ferroelectric orthorhombic HfO$_2$, N atom occupying an O lattice site next to a Sc atom occupying a Hf lattice site, lowest-energy structure taken separately for each charge
functional: DD-r2SCAN
remark: the supercell may bias an open shell's anisotropy; not checked against measurements
sensitivity of the defect formation energy to biaxial tensile strain in the (001) plane, charge state +3, electron chemical potential at the VBM: -137 meV/%
linear coefficient of E$_f$(ε) for uniaxial stress in the [100] direction, ε > 0 in tension, charge state +3, ε$_F$ at the VBM: -66 meV/%